MgHgZnTe3 [Cm, #8], (010) face, 4.5 Å slab; HSE06 hybrid DFT; calculated smallest direct gap 2.824 eV
Ba2MgS2I2 [I4/mmm], (100) surface, 7.4 Å film; HISS; calculated smallest direct gap 3.368 eV
HfSiC2 [Pmc21, #26]; HSE06 hybrid DFT; calculated smallest direct gap 1.213 eV
hexagonal LaBr3 [P63/m], (0001) surface, 20.0 Å film; HSE06 hybrid DFT; calculated smallest direct gap 4.640 eV; vs experimental value: bulk LaBr3 (P63/m): band gap = 5.3 eV
Ba2AuSb [Fm-3m], (110) surface, 5.7 Å film; HSE06 hybrid DFT; calculated smallest direct gap 1.141 eV
YHBrI [P-3m1], sheet, 2 layers; HSE06+D3; calculated smallest direct gap 4.384 eV; hole effective mass (harmonic mean over directions) 0.951 m_e
SnTe [Pnma]; HSE06 hybrid DFT; calculated smallest direct gap 0.992 eV; vs experimental value: SnTe (NaCl type, Fm-3m): band gap = 0.18 eV (300 K)
YSiO [R-3m, #166]; HISS; calculated smallest direct gap 1.750 eV
Sn3Se3S [P21/m, #11]; HISS (remark: doubtful: the gap is so narrow that the bands may be crossed or inverted); calculated smallest direct gap 0.384 eV
In2Ga3As2Sb3 [Imm2, #44]; HISS; calculated smallest direct gap 0.580 eV; hole effective mass (harmonic mean over directions) 0.090 m_e
BeZn2Te3 [P3m1], (11-20) surface, 6.3 Å film; TASK; calculated smallest direct gap 2.980 eV
Ga3Al2N2P3 [Cm, #8], (010) face, 5.3 Å slab; HISS; calculated smallest direct gap 1.955 eV
Fr5Br4I [Immm]; HSE06 hybrid DFT; calculated smallest direct gap 4.476 eV
TaIrO4 [C2/m, #12], (100) face, 5.9 Å slab; r2SCAN+D3(BJ)-ATM; calculated smallest direct gap 1.413 eV
ullmannite-type IrBiTe; HSE12; calculated smallest direct gap 1.463 eV
Mg2Ga2S5 [P-3m1, #164], atomically thin sheet, number of layers: 1; HISS; calculated smallest direct gap 3.083 eV; hole effective mass (harmonic mean over directions) 0.572 m_e
InAl4P2As3 [Imm2, #44], (100) face, 6.0 Å slab; r2SCAN meta-GGA; calculated smallest direct gap 0.843 eV
Sr4Bi2O [I4mm, #107]; HSE06 hybrid DFT; calculated smallest direct gap 1.638 eV
indium sesquioxide (In2O3) [C2/m, #12], (001) face, 19.8 Å slab; r2SCAN meta-GGA; calculated smallest direct gap 1.405 eV; vs experimental value: bulk In2O3 (Ia-3): band gap = 2.6 eV
SiSn [P4322, #95], (001) face, H-capped slab of thickness 4.5 Å; HSE06 hybrid DFT; calculated smallest direct gap 3.265 eV
Hf4ZrSe10 [C2/m, #12], atomically thin sheet, number of layers: 1; HISS; calculated smallest direct gap 2.269 eV
MgCd2S3 [Cmc21, #36], (010) face, 3.5 Å slab; HSE12s; calculated smallest direct gap 3.595 eV
CdZn2Se3 [P31m], (10-10) surface, 18.4 Å film; r2SCAN meta-GGA; calculated smallest direct gap 1.850 eV
RbAuBr4 [P21/c], (001) surface, 4.4 Å film; mBEEF; calculated smallest direct gap 1.976 eV
AgZnVO4, (100) film, about 8 Å thick; HSE06 hybrid DFT; calculated smallest direct gap 3.730 eV
RbLiBr2 [Immm, #71]; HISS; calculated smallest direct gap 5.902 eV
ThNiSi [I41md], (110) surface, 4.3 Å film; r2SCAN meta-GGA (remark: doubtful: the gap is so narrow that the bands may be crossed or inverted); calculated smallest direct gap 0.100 eV
SnPtSe4 [C2/m], sheet, 3 layers; HSE06 hybrid DFT; calculated smallest direct gap 1.509 eV
HfTiS2Se2 [Pm, #6], atomically thin sheet, number of layers: 1; DFT (PBEsol) (remark: doubtful: the gap is so narrow that the bands may be crossed or inverted); calculated smallest direct gap 0.197 eV
Pb2Sn4S3Se3 [P2/m], (110) surface, 10.8 Å film; r2SCAN+rVV10; calculated smallest direct gap 0.472 eV
GaAlBAs3 [Cm], (010) surface, 9.4 Å film; r2SCAN+rVV10; calculated smallest direct gap 1.180 eV
Cu2ZnSiSSe3 [Cm], (010) surface, 3.8 Å film; HSEsol; calculated smallest direct gap 3.087 eV